DFT results

With r²SCAN+rVV10, we obtain for a cubic KZnF3(110)/cubic Y2Ti2O7(110) junction an interface separation energy of 0.909 J/m2, a minimum interfacial distance of 1.86 Å and a dipole potential step across the interface of 0.334 eV.
Calculations on a monoclinic BiVO4(11-1)/monoclinic NdNbO4(110) junction with r²SCAN+rVV10 yield an interface separation energy of 1.45 J/m2, a minimum interfacial distance of 2.25 Å and a dipole potential step across the interface of 1.23 eV.
With r²SCAN+rVV10 with HSE06 band edges, we obtain for a cubic ScPdSb(110)/tetragonal Cu2HgGeS4(110) stack a barrier height for holes going from ScPdSb to Cu2HgGeS4 of 0.810 eV and a barrier height for electrons going from Cu2HgGeS4 to ScPdSb of 0.127 eV.
With r²SCAN+rVV10 with HSE06 band edges, we obtain for a hexagonal LaZn5(0001)/trigonal SiO2(10-10) Schottky contact (remark: this method failed a lab check: a barrier's change between two metals on one substrate) a barrier height Φ_Bn of 3.08 eV and a barrier height Φ_Bp of 4.79 eV.
With r²SCAN+rVV10, we obtain for monolayer Bi2Te3 on RuO2(110) an unrelaxed work of separation W_sep of 0.539 J/m2, an interface distance d of 2.02 Å, a WF of the contact of 5.50 eV and an E_vac(with sheet) − E_vac(without sheet) of -0.781 eV.
With r²SCAN+rVV10, we obtain for a cubic Au(111)/hexagonal WSe2(0001) junction (remark: this method failed a lab check: work of separation) an interface separation energy of 0.649 J/m2.
Calculations on a rhombohedral Ba3P2O8(0001)/rhombohedral Sr3V2O8(0001) junction with r²SCAN+rVV10 yield an interface separation energy of 1.43 J/m2, a minimum interfacial distance of 2.71 Å and a dipole potential step across the interface of -0.254 eV.
Calculations on a tetragonal InGaAs2(001) [zincblende (100)]/cubic CrN(100) stack with r²SCAN+rVV10 with HSE06 band edges yield a barrier height for holes going from InGaAs2 to CrN of 0.681 eV and a barrier height for electrons going from CrN to InGaAs2 of -0.378 eV.
Calculations on a trigonal SnS2(0001)/cubic ZnTe(110) junction with r²SCAN+rVV10 yield an interface separation energy of 0.175 J/m2, a minimum interfacial distance of 3.55 Å and a dipole potential step across the interface of 0.0430 eV.
Calculations on Mo2Be3B2 (C2/m) with r2SCAN yield a shear modulus G of 172 GPa and an E-modulus of 410 GPa.
Calculations on the 2D heterostructure W0.75Mo0.25Te2/ZrSeS with r²SCAN+rVV10 (remark: unreliable, as it has next to no gap) yield an interlayer binding energy per unit area of 15.6 meV/Å², an interlayer separation of 3.58 Å and an interlayer dipole step of -0.197 eV.
Calculations on a monoclinic ZrS3(001)/cubic In2O3(110) junction with r²SCAN+rVV10 yield an interface separation energy of 0.520 J/m2, a minimum interfacial distance of 2.81 Å and a dipole potential step across the interface of -0.770 eV.